Simulation summary

Compound  Symmetry  Method  Remark  Energy of mixing from In2Se5 and In2S5 in the C2/m structure [meV/atom]
monoclinic In2Se3S2  Cm  HSE06+D3(BJ)  doubtful: it includes the strain energy of another functional's geometry  34.74